Computed values

At the vdW-DF2 level, (bis(trimethylsilyl)amido)diethylindium adsorbed on bare Cu(111) (not dissociated, surface concentration 0.67E14 cm-2) shows a minimum N-Cu distance between adsorbate N and surface Cu of 2.13 angstrom.